Simulation summary

formula  space group  functional  incompressibility [GPa]
Li2ZnGaAlS5  C222  r²SCAN+rVV10  59
HgZr4N3  P63/mmc  PBEsol  192
Hf2 N1 Zn2  P-3m1, trigonal  r²SCAN  135
B1 P1 Ti2  P6<sub>3</sub>/mmc, hexagonal  r²SCAN  163
BaTeSe3  Pnma  r²SCAN+rVV10  45
Cu2 Sn1 Te3  Imm2, orthorhombic  r²SCAN+rVV10  54
Al4 C11 Nb4 Si4  P3m1, trigonal  r²SCAN  230
Ag1 Hg1 Mg1 S4 Tl1  I-4, tetragonal  r²SCAN  56
Mn3 N4 Sc1  Pm-3m, cubic  r²SCAN  199
Al2 As8 Cd3 Sn3  I-43m, cubic  r²SCAN+rVV10  60
Co2 Mg1 Y2  Immm, orthorhombic  r²SCAN  64
Na1 Nb1 Te2  P2<sub>1</sub>/m, monoclinic  r²SCAN+rVV10  50